DFT results

According to r²SCAN, the (010) surface of HfZr₂TiN₄ (space group No. 12) (4.7 Å film) has an average nearest-neighbor distance of 2.106 Å, a film thickness (nucleus to nucleus) of 3.036 Å and a shortest interatomic distance of 2.046 Å. According to HSEsol, a (101) thin film of Hf₃Zn₂In (about 12 Å thick ({301} on the underlying tetragonal axes), with Al for the outermost Zn) has a calculated E_gap of 0.00 eV. According to r²SCAN, a neutral V vacancy (4-fold site) in ZnV2O4 (space group R3m) (28-atom cell) has a mean radial shift ⟨Δr⟩ of the defect's first neighbours (negative if inward) of 0.214 Å and a largest displacement of a host atom of 0.251 Å. According to optB88-vdW, Pd₃Te₄ (space group No. 12) has a density of states within about 0.4 eV of the Fermi energy of 0.443 states/eV per atom. According to MACE-MPA-0+D3(BJ) (machine-learned potential), In₃GaTeS₃ (space group No. 6) (remark: doubtful: it relaxed to a cell whose proportions differ from the given one's by over 8%) has a compression modulus of 32 GPa. According to r²SCAN, the (110) surface of FeCo₄Al₃ (space group No. 123) (4.0 Å film) (remark: doubtful) has a vacuum work function of 4.54 eV. At the r²SCAN+SOC level, Ba2Rh (space group P42/mnm) shows a density of states within about 0.2 eV of the Fermi energy of 1.021 states/eV per atom. At the r²SCAN level, the (100) surface of GdRuSi (space group No. 129) (4.2 Å film) shows a density of states within about 0.2 eV of the Fermi energy of 0.906 states/eV per atom, a spin polarization near the Fermi level of 6.56 % and a largest atomic spin magnetic moment of 6.899 Bohr magnetons. At the rVV10 level, a copper-on-selenium substitution (CuSe) (site 1 of 3) in HfSe₃ (space group No. 11) (1 in 24) (remark: doubtful) shows an energy of substitution of 0.49 eV. According to HSE06, the (112̄0) surface of MgHfAs₂ (space group No. 160) (3.8 Å film) (remark: doubtful: it includes the strain energy of another functional's geometry) has a surface formation energy of 0.70 J m-2. According to r²SCAN, a neutral missing tantalum atom (VTa) (15-fold site) in Ta₄Rh₃ (space group No. 191) (28-atom cell, Rh-rich) has a defect formation energy of 3.36 eV. According to PBEsol, a neutral missing zinc atom (VZn) (site 2 of 2) in Mg₃Zn₄O₇ (space group No. 12) (28-atom cell) has a cell spin magnetic moment of 1.9 Bohr magnetons and a largest atomic spin magnetic moment of 0.261 Bohr magnetons. At the SevenNet-0+D3(BJ) (machine-learned potential) level, the (001) surface of Ti₂GeO₆ (space group No. 136) (13.2 Å film) shows a surface formation energy of 1.93 J m-2. According to PBEsol, MnAl₅ (space group No. 182) has a cell parameter a of 4.758 Å and a c of 8.675 Å. At the HISS level, a sulfur-on-tellurium substitution (STe) (3-fold site) in Sb₄Te₃ (space group No. 166) (1 in 12) shows a calculated highest occupied to lowest unoccupied eigenvalue gap of 0.116 eV. According to HSE06, the (100) surface of TaPd (space group No. 129) (6.6 Å film) (remark: doubtful: it includes the strain energy of another functional's geometry) has a surface formation energy of 2.75 J m-2.